First-principles data

Crystal  Space group  System  Functional  Remark  Result
ReWS2Se2  P3m1  at 6 GPa  PBE+D3(BJ)  -  lattice constant a 3.129 angstrom; length of lattice vector c 11.96 angstrom; density 9.700 g/cm^3; mean NN distance 2.426 angstrom; minimum first-shell distance around W 2.387 angstrom; largest W–ligand distance in the first coordination shell 2.514 angstrom
intermetallic AuCuSn2  P-6m2  -2% uniaxial strain along [1-100]  PET-OMat-S (machine-learned potential)  -  volume per atom 21.5 Å³ per atom
indium gallium aluminum oxide InGaAl2O6  R3  -  GGA-PBE  -  stiffness matrix element C13 100.9 GPa; stiffness matrix element C33 316.5 GPa; stiffness matrix element C44 75.22 GPa; VRH Poisson's ratio 0.293; longitudinal wave velocity of the polycrystalline aggregate 7.565 km s⁻¹; S-wave velocity of the polycrystalline material 4.096 km s⁻¹
intermetallic Cu2AuAl  Fm-3m  -  GGA-PBEsol  doubtful: the cell is unstable against strain in DFT  stiffness matrix element C11 144.2 GPa; stiffness matrix element C12 162.1 GPa; stiffness matrix element C44 72.67 GPa